Relaxed structures from a DFT study of the etch step *ZrBr + HBr(g) → *ZrBr-Br + H (on 1 O), where Br is shared with Zr (HBr splitting its H-Br bond; once the site has reacted with 1 HBr) on bare monoclinic ZrO2(001)

They can include metastable forms, forms that only their symmetry keeps from distorting, and reference structures, such as a clean host or a free molecule. Many lattices were held, and may come from another functional. Learned potentials proposed many of the starting structures, and made any amorphous part.

A slab (2 Br, 2 H, 64 O and 32 Zr atoms), relaxed in r2SCAN+rVV10 with the first 24 atoms held:
100
Lattice="10.2553 0 0 0 10.4642 0 0 0 27.5" pbc="T T F"
O 4.068 3.734 6
O 9.196 3.734 6
O 4.068 8.966 6
O 9.196 8.966 6
O 1.314 1.067 6.239
O 6.441 1.067 6.239
O 1.314 6.299 6.239
O 6.441 6.299 6.239
Zr 2.827 5.001 6.896
Zr 7.954 5.001 6.896
Zr 2.827 10.233 6.896
Zr 7.954 10.233 6.896
Zr 0.121 2.426 7.085
Zr 5.249 2.426 7.085
Zr 0.121 7.658 7.085
Zr 5.249 7.658 7.085
O 1.55 3.726 7.686
O 6.678 3.726 7.686
O 1.55 8.959 7.686
O 6.678 8.959 7.686
O 3.697 1.302 7.989
O 8.825 1.302 7.989
O 3.697 6.534 7.989
O 8.825 6.534 7.989
O 3.956 3.99 8.608
O 9.085 3.992 8.604
O 3.953 9.225 8.595
O 9.075 9.226 8.614
O 0.932 1.574 8.971
O 6.06 1.568 8.98
O 0.935 6.811 8.958
O 6.068 6.805 8.954
Zr 2.495 2.835 9.504
Zr 7.624 2.834 9.495
Zr 2.49 8.079 9.499
Zr 7.63 8.055 9.509
Zr 4.805 0.221 9.826
Zr 9.933 0.235 9.826
Zr 4.826 5.466 9.798
Zr 9.945 5.472 9.807
O 1.233 4.177 10.342
O 6.368 4.186 10.332
O 6.316 9.344 10.402
O 1.198 9.393 10.372
O 8.367 1.316 10.746
O 3.291 6.554 10.711
O 8.424 6.556 10.721
O 3.25 1.306 10.753
O 3.615 3.86 11.236
O 8.739 3.884 11.224
O 3.607 9.126 11.177
O 8.735 9.134 11.234
O 0.511 1.08 11.647
O 0.579 6.323 11.63
O 5.711 6.307 11.636
O 5.61 1.018 11.672
Zr 2.109 5.004 12.145
Zr 7.201 4.964 12.158
Zr 7.188 10.207 12.173
Zr 2.104 10.267 12.165
Zr 4.396 7.639 12.444
Zr 4.335 2.36 12.537
Zr 9.472 2.382 12.488
Zr 9.618 7.69 12.496
O 5.94 3.596 12.98
O 0.727 3.765 13.048
O 0.809 9.035 13.108
O 5.781 9.107 13.218
O 3.061 6.397 13.301
O 8.113 6.474 13.345
O 8.001 1.213 13.368
O 2.778 1.316 13.426
O 3.257 9.047 13.767
O 3.181 3.932 13.937
O 8.31 3.893 13.93
O 8.332 9.084 13.902
O 0.115 1.544 14.334
O 5.367 6.78 14.316
O 0.277 6.857 14.308
O 5.267 1.431 14.379
Zr 1.6 2.838 14.78
Zr 6.719 2.803 14.885
Zr 7.066 7.706 14.898
Zr 4.685 10.065 14.91
Zr 9.398 5.361 14.958
Zr 1.667 8.278 15.017
Zr 9.068 0.229 15.094
Zr 4.038 5.487 15.094
O 5.581 4.183 15.675
O 0.504 4.151 15.752
O 6.195 9.251 15.85
O 0.237 9.458 15.837
O 2.682 6.712 15.877
O 7.882 1.539 15.997
O 8.146 6.466 16.013
O 3.132 9.523 16.237
Br 3.019 2.215 16.92
H 2.783 10.154 16.881
H 4.136 7.571 17.592
Br 5.179 6.602 17.765

A slab (2 Br, 2 H, 64 O and 32 Zr atoms), relaxed in r2SCAN+rVV10 with the first 24 atoms held:
100
Lattice="10.2553 0 0 0 10.4642 0 0 0 27.5" pbc="T T F"
O 4.068 3.734 6
O 9.196 3.734 6
O 4.068 8.966 6
O 9.196 8.966 6
O 1.314 1.067 6.239
O 6.441 1.067 6.239
O 1.314 6.299 6.239
O 6.441 6.299 6.239
Zr 2.827 5.001 6.896
Zr 7.954 5.001 6.896
Zr 2.827 10.233 6.896
Zr 7.954 10.233 6.896
Zr 0.121 2.426 7.085
Zr 5.249 2.426 7.085
Zr 0.121 7.658 7.085
Zr 5.249 7.658 7.085
O 1.55 3.726 7.686
O 6.678 3.726 7.686
O 1.55 8.959 7.686
O 6.678 8.959 7.686
O 3.697 1.302 7.989
O 8.825 1.302 7.989
O 3.697 6.534 7.989
O 8.825 6.534 7.989
O 3.957 3.989 8.604
O 9.082 3.99 8.606
O 3.957 9.227 8.591
O 9.073 9.226 8.619
O 0.929 1.577 8.976
O 6.059 1.569 8.982
O 0.935 6.812 8.959
O 6.069 6.805 8.951
Zr 2.497 2.835 9.501
Zr 7.622 2.834 9.499
Zr 2.494 8.079 9.493
Zr 7.626 8.055 9.513
Zr 4.807 0.22 9.829
Zr 9.934 0.235 9.83
Zr 4.826 5.465 9.795
Zr 9.941 5.472 9.802
O 1.229 4.176 10.337
O 6.364 4.182 10.338
O 1.204 9.399 10.362
O 6.323 9.354 10.401
O 8.418 6.548 10.718
O 3.294 6.555 10.705
O 3.248 1.307 10.754
O 8.363 1.31 10.754
O 3.61 3.861 11.227
O 8.731 3.873 11.23
O 3.615 9.129 11.164
O 8.738 9.128 11.247
O 0.57 6.314 11.629
O 5.718 6.317 11.622
O 5.612 1.027 11.681
O 0.502 1.068 11.663
Zr 2.094 4.992 12.137
Zr 7.203 4.975 12.158
Zr 7.199 10.221 12.18
Zr 2.109 10.266 12.158
Zr 4.402 7.641 12.431
Zr 4.33 2.366 12.539
Zr 9.46 2.373 12.502
Zr 9.63 7.689 12.501
O 5.906 3.643 12.998
O 0.718 3.745 13.042
O 0.844 8.996 13.083
O 5.8 9.109 13.209
O 3.043 6.408 13.284
O 8.115 6.494 13.346
O 7.997 1.216 13.394
O 2.791 1.295 13.435
O 3.278 9.039 13.74
O 3.155 3.921 13.91
O 8.289 3.921 13.931
O 8.35 9.119 13.936
O 0.289 6.842 14.323
O 5.376 6.78 14.293
O 0.1 1.538 14.371
O 5.259 1.474 14.391
Zr 1.575 2.845 14.791
Zr 6.689 2.858 14.904
Zr 7.048 7.75 14.874
Zr 4.65 10.099 14.889
Zr 9.365 5.388 14.973
Zr 4.032 5.475 15.033
Zr 1.714 8.258 14.996
Zr 9.056 0.238 15.169
O 0.481 4.168 15.747
O 5.562 4.259 15.724
O 0.309 9.448 15.779
O 2.787 6.712 15.905
O 6.106 9.228 15.853
O 7.861 1.635 15.993
O 8.117 6.515 16.015
O 3.081 9.605 16.165
H 2.722 10.199 16.836
Br 2.989 2.271 16.942
Br 8.452 9.776 18.032
H 9.557 8.875 18.051

A slab (2 Br, 2 H, 64 O and 32 Zr atoms), relaxed in r2SCAN+rVV10 with the first 24 atoms held:
100
Lattice="10.2553 0 0 0 10.4642 0 0 0 27.5" pbc="T T F"
O 4.068 3.734 6
O 9.196 3.734 6
O 4.068 8.966 6
O 9.196 8.966 6
O 1.314 1.067 6.239
O 6.441 1.067 6.239
O 1.314 6.299 6.239
O 6.441 6.299 6.239
Zr 2.827 5.001 6.896
Zr 7.954 5.001 6.896
Zr 2.827 10.233 6.896
Zr 7.954 10.233 6.896
Zr 0.121 2.426 7.085
Zr 5.249 2.426 7.085
Zr 0.121 7.658 7.085
Zr 5.249 7.658 7.085
O 1.55 3.726 7.686
O 6.678 3.726 7.686
O 1.55 8.959 7.686
O 6.678 8.959 7.686
O 3.697 1.302 7.989
O 8.825 1.302 7.989
O 3.697 6.534 7.989
O 8.825 6.534 7.989
O 3.957 3.989 8.603
O 9.082 3.991 8.606
O 3.956 9.227 8.591
O 9.072 9.227 8.621
O 0.929 1.576 8.975
O 6.059 1.569 8.981
O 0.934 6.812 8.959
O 6.069 6.805 8.95
Zr 2.497 2.835 9.501
Zr 7.622 2.835 9.499
Zr 2.493 8.079 9.494
Zr 7.626 8.056 9.514
Zr 4.807 0.22 9.828
Zr 9.933 0.236 9.83
Zr 4.826 5.465 9.794
Zr 9.941 5.472 9.803
O 1.23 4.176 10.336
O 6.364 4.183 10.338
O 1.203 9.398 10.362
O 6.322 9.353 10.403
O 3.293 6.555 10.704
O 8.419 6.55 10.717
O 3.249 1.307 10.754
O 8.364 1.313 10.753
O 3.611 3.861 11.225
O 8.732 3.878 11.229
O 3.615 9.129 11.165
O 8.737 9.13 11.251
O 0.57 6.316 11.631
O 5.718 6.318 11.62
O 5.613 1.028 11.679
O 0.505 1.072 11.661
Zr 2.098 4.994 12.135
Zr 7.203 4.977 12.158
Zr 7.197 10.222 12.182
Zr 2.108 10.267 12.157
Zr 4.403 7.641 12.431
Zr 4.332 2.367 12.538
Zr 9.462 2.377 12.5
Zr 9.63 7.691 12.503
O 5.908 3.643 12.997
O 0.72 3.75 13.041
O 0.841 9.002 13.086
O 5.798 9.112 13.215
O 3.045 6.408 13.284
O 8.115 6.497 13.344
O 8 1.217 13.391
O 2.797 1.292 13.437
O 3.275 9.037 13.74
O 3.157 3.922 13.907
O 8.292 3.921 13.928
O 8.346 9.119 13.943
O 5.379 6.776 14.289
O 0.283 6.853 14.331
O 0.101 1.55 14.365
O 5.264 1.473 14.388
Zr 1.576 2.85 14.79
Zr 6.693 2.857 14.902
Zr 7.045 7.75 14.88
Zr 4.64 10.103 14.887
Zr 9.363 5.388 14.972
Zr 4.034 5.476 15.033
Zr 1.712 8.264 15.001
Zr 9.06 0.241 15.16
O 0.483 4.171 15.746
O 5.563 4.255 15.722
O 0.327 9.479 15.775
O 2.795 6.717 15.903
O 6.08 9.218 15.866
O 7.859 1.627 15.995
O 8.094 6.49 16.008
O 3.079 9.611 16.172
H 2.689 10.22 16.812
Br 3.006 2.274 16.935
Br 8.537 9.56 17.917
H 7.221 10.078 18.12
